Computed values

Sc3Ni2Si3 in Cmcm by r2SCAN -> Vzz at the Ni nucleus 2.22 ×10²¹ V/m², Ni quadrupolar asymmetry parameter ηQ 0.80, absolute value of eQV_zz/h at the nickel nucleus 8.70 MHz, maximum nickel nuclear quadrupole resonance (NQR) frequency 4.79 MHz